pristine Co(0001), surface Co atom (bonded to 9 Co, and to Cl and Mo of the adsorbate; 0.2 Å above the adsorbate-free surface's top heavy atom) beside the adsorbed product of the step MoO2Cl2 → MoOCl2* + O*, coverage 1.19 per nm² / RPBE ΔSCF on r²SCAN+rVV10 geometries (remark: its lab check passed, but had no case like this; its calibration, in a metal, may not carry over; the product may have lower forms; about the mean of a spin-split line) / Co 2p3/2 XPS peak position on a Fermi-referenced binding-energy scale calibrated with one measured line 778.16 eV
clean CoSi2(111) surface with Si–Co–Si trilayer termination, surface Co atom (bonded to 7 Si, and to Ta of the adsorbate; 0.2 Å below the adsorbate-free surface's top heavy atom) beside reacted Ta(NMe2)5 (split into C8H24N4Ta (on Co and Si) and C2H6N (on Si)), coverage 0.91 per nm² / RPBE ΔSCF on r²SCAN+rVV10 geometries (remark: its lab check passed, but had no case like this; its calibration, in a metal, may not carry over; other products may be lower) / Co 2p3/2 XPS peak position on a Fermi-referenced binding-energy scale calibrated with one measured line 778.56 eV